Calculated properties

Compound; Symmetry; System; lab value; Theory; Remark; Result
AtBiTe; No. 156; -; -; r2SCAN+rVV10; -; "electron DOS effective mass 0.32 m_e; effective density of states at the conduction band edge at 300 K 4.6e+18 per cm³; E_CB2 − E_CB1 0.57 eV; hole effective mass 0.63 m_e; m*_DOS,h 2.5 m_e; VB effective density of states at 300 K 9.9e+19 per cm³"
In4NiPd2Sr; No. 166; -; -; r2SCAN meta-GGA; -; "Sr-4d N(EF) per eV per Sr atom 0.36; Ni-3d N(EF) per eV per Ni atom 0.50; Pd-4d N(EF) per eV per Pd atom 0.19; In-5s N(EF) per eV per In atom 0.054; In-5p N(EF) per eV per In atom 0.33"
HfTi2Zr5; No. 71; -; -; r2SCAN meta-GGA; -; "magnitude of CQ(Ti) 6.83 MHz; highest Ti NQR frequency 1.45 MHz"
Co3Fe; No. 221; -; -; r2SCAN meta-GGA; -; "3d orbital population per Fe atom (occupied states) 6.7; barycentre of the filled part of the Fe 3d band referenced to the Fermi energy -2.99 eV; 3d orbital population per Co atom (occupied states) 7.8; barycentre of the filled part of the Co 3d band referenced to the Fermi energy -2.72 eV"
HfCu4Sn; F-43m; -; -; r2SCAN meta-GGA; -; "real part of the dielectric constant at a wavelength of 633 nm -18; Im(ε) at 633 nm 30"
IrO6PdSr3; No. 15; -; -; r2SCAN meta-GGA; -; volume per atom 14.2 Å3/atom
AlTa2Zr; No. 99; -; -; r2SCAN meta-GGA; -; "shortest Ta–Ta bond length 2.82 Å; nearest-neighbour bond length d(Ta–Al) 2.84 Å; nearest-neighbour bond length d(Zr–Ta) 2.96 Å"
AsKO6Te; No. 149; -; -; r2SCAN meta-GGA; -; me* 0.56 m_e
GdBiO3; Cm; 155Gd Mössbauer spectrum; -; r2SCAN meta-GGA; -; "gadolinium isomer shift δIS (rel. to source in SmPd3 matrix) 0.47 mm/s; Gd Mössbauer quadrupole coupling constant e²qQ 7.65 mm/s; Vzz(Gd) 17.4 ×10²¹ V/m²; Gd-site field-gradient asymmetry parameter 0.53"
Ir3Pu5; No. 140; -; density = 16.64 g/cm³ (W5Si3 type, approximately stoichiometric); r2SCAN meta-GGA; -; crystal density 16.6 g/cm^3
Cs3H4K; No. 65; -; -; r2SCAN+rVV10; -; "average Cs Bader charge 0.75 e; average K Bader charge 0.80 e; average H Bader charge -0.77 e"
Be13Ce; No. 226; -; -; r2SCAN meta-GGA; -; ΔEf -0.16 eV per atom
Al7Cu2Mg3; No. 166; -; -; r2SCAN meta-GGA; metallic, and in good metals electrons carry most of the heat; "bulk/shear modulus ratio 2.30; longitudinal elastic wave velocity (vl) 6.30 km/s; S-wave velocity VS 3.31 km/s; average speed of sound 3.70 km/s; Debye characteristic temperature 427 K; minimum lattice thermal conductivity 1.1 W/m·K"
BeRb2SnTe4; No. 70; -; -; r2SCAN+rVV10; -; "nearest-neighbour bond length d(Be–Te) 2.55 Å; nearest-neighbour bond length d(Sn–Te) 2.72 Å; nearest-neighbour bond length d(Rb–Te) 3.86 Å"
Cl6CrCsSn; No. 149; -; -; r2SCAN+U+rVV10; -; maximum spin moment within an atomic sphere 2.73 Bohr magnetons
C3EuNa3O9; No. 40; -; -; r2SCAN meta-GGA; -; "2p orbital population per O atom (occupied states) 4.8; centroid of the occupied O 2p PDOS (E_VBM = 0) -3.23 eV"